First-principles data

Crystal & Method & Result \\
\hline
Ge migration along the O-Si⁴⁺-O path at a rough Si(001)/SiO2 interface (around site 8, Si-O-Si angles 128° and 133°) & r²SCAN (VASP, on a learned potential's structure, mesh: 2) & formation energy relative to the atom in crystalline Si 2.70 eV \\
Si diffusion via O–Si⁴⁺–O at the SiO2/Si(110) interface (model B, hop around site 9, ∠Si–O–Si = 130° and 122°) & PET-MAD (a learned potential) & formation energy relative to the atom in crystalline Si 3.74 eV; energy change in the hop -1.29 eV \\
O-Si(IV)-O hopping route for arsenic at the Si(111)/SiO2 boundary strained to +0.2% (structure A, around site #14, 139° and 118° Si-O-Si angles) & r²SCAN (CP2K, on a learned potential's structure, spin orbit: False) & formation energy relative to the atom in crystalline Si 3.75 eV \\
Si hopping along Si⁰-C(for Si²⁺)-O at a Si(110)/SiO2 interface, model C (entry 52: Si-Si 2.36 Å, Si-O-Si 141°) at +1.0% strain & r²SCAN (VASP, on a learned potential's structure, mesh: 2) & formation energy relative to the atom in crystalline Si 3.24 eV \\